Simulation summary

Formula & Space group & Functional & Density of states within about 0.2 eV of the Fermi level [states/eV per atom] \\
\hline
TaNbCo6 & P-6m2 & PBEsol & 0.919 \\